DFT results

Ca2Pt3Ag in R-3m, on the lattice of Ca2Pt3Cu
functional: optB86b-vdW
electronic density of states near the Fermi level (within about 0.2 eV): 0.566 states/eV per atom

Ir4GeSi in P4/mmm, on the lattice of Ni4GeSi
functional: DFT (PBEsol)
electronic density of states near the Fermi level (within about 0.2 eV): 0.592 states/eV per atom

Sn5Si7 in P3m1
functional: PET-OMAD-S (machine-learned potential)
lowest q = 0 optical phonon frequency ν_opt (minus sign if imaginary): 19.58 cm^-1

Au2HgGeS2Te2 in C2, on the lattice of Ag2HgGeS2Te2
functional: LC-ωPBE
calculated E_g^dir: 5.984 eV